Q: What does r²SCAN on HSE06 geometries give for a Fe dopant on a Ga site (FeGa) in gallium nitride (GaN) (charge -1, spin 2, about Cs symmetry, nucleus: Ga with 4 N at 1.91 to 1.97 Å, 3.18 Å from the atom with the most spin, mean of 2 alike)?
A: The ⁶⁹Ga quadrupole coupling constant is -13.0 MHz and the ∫(ρ↑ − ρ↓) dV over the atom's Voronoi cell is 0.004 electrons.

Task: estimate the HSE06-D3(BJ)//r²SCAN+rVV10 with a ωB97M-V cluster correction result for the reaction GeH4(g) + Cl* → GeH3* + HCl(g) (exchange with a surface group; the two bonds swap partners) at a surface Si atom on Cl-passivated Si(111) (1.15 nm² cell) (remark: not checked against measurements).
Answer: energy of adsorption of the unreacted species (exothermic taken as negative) -0.17 eV, net energy change from isolated reactants to isolated products 0.50 eV, reaction energy from isolated reactants to adsorbed products (before desorption) 0.32 eV and energy cost of releasing the product molecule from the surface into the gas phase 0.17 eV

Task: estimate the transition-state theory on r²SCAN+rVV10 result for the reaction Al (second layer) + Ge (top layer) → Al (top layer) + Ge (second layer) (direct exchange between the top two layers; the two bonded atoms swap places directly, with no adatom or vacancy to help) on clean Ge(001)-2×1 (2.56 nm² cell) (remark: not checked against measurements; its electronic state is in doubt).
Answer: lg(k/s⁻¹) at 300 °C 1.6, lg(k/s⁻¹) at 400 °C 3.4 and lg(k/s⁻¹) at 500 °C 4.8

Q: What does r²SCAN on r²SCAN+rVV10 geometries give for a surface Co atom (bonded to H and 9 Co; level with the adsorbate-free surface's top heavy atom; one of 6 alike) beside reacted GeH4 (split into GeH (on Co) and 3 × H (on Co)) on clean Co(0001) surface (coverage 1.19 per nm²) (remark: other products may be lower)?
A: The ground-state QTAIM charge of Co is 0.07 e, the net Bader charge of the core-ionized cobalt atom, core-hole charge included is -0.05 e, the site-resolved Co spin moment in the electronic ground state is 1.84 μB and the on-site spin magnetic moment μs of Co (XPS final state, with core hole) is 0.47 μB.